First-principles data

Formula; System; Functional; Remark; Nuclear quadrupole coupling constant C_Q of ⁷¹Ga [MHz]; Quadrupolar asymmetry
a-InGaZnO4 (low density, 5.24 g/cc); "Ga atom (bonded to 4 O; 3.49 Å from the defect) at an O vacancy holding one H (charge -1; as H on metal; the missing O was bonded to 2 Ga and 1 Zn; nearest metals Ga at 1.8 Å, Ga at 1.9 Å, Zn at 2.4 Å, Zn at 3.1 Å and Zn at 3.3 Å)"; DFT-r2SCAN; "such values missed their lab check; a learned potential made the glass; metals trap two of the electrons, and in HSE06 such forms are almost never as stable as charge +1"; 21.9; 0.62